Simulation summary

## CoB (P-6m2)
DFT-HSE06 results
N(E) within ~0.2 eV of EF: 0.170 states/eV per atom
mean magnitude of the group velocity on the Fermi surface: 3.373 10⁵ m/s

## ZnAl2C (R-3m)
vdW-DF3-opt2 results
N(E) within ~0.2 eV of EF: 0.250 states/eV per atom
mean magnitude of the group velocity on the Fermi surface: 5.702 10⁵ m/s

## Ni2GeSi (P21/m)
DFT-PBEsol results
N(E) within ~0.2 eV of EF: 0.265 states/eV per atom

## CaZn (Cmcm), +1.2% shear deformation between [100] and [010]
DFT-r2SCAN results
N(E) within ~0.2 eV of EF: 0.748 states/eV per atom
energy relative to the unstrained structure: 0.227 meV atom⁻¹
τ: 0.228 GPa